DFT results

Crystal	System	Functional	Remark	Y(film)–Zr(electrode) contacts per unit interface area [per nm²]	Minimum distance between Y in the film and Zr in the electrode [angstrom]	⟨d⟩ of Y(film)–Zr(electrode) contacts [angstrom]
wurtzite-structured Al0.75Y0.25N(0001) thin film with zirconium-terminated ZrB2(0001) top and bottom electrodes shorted together	8 cation planes thick, ordered alloy with zigzag chains of the rarer cation, AlB2-type ZrB2 strained to fit the film, abrupt single-domain model, at the interface that the polarization points toward	r²SCAN+rVV10	not checked against measurements; the electrode is strained by up to 5.6%	8.1	3.34	3.34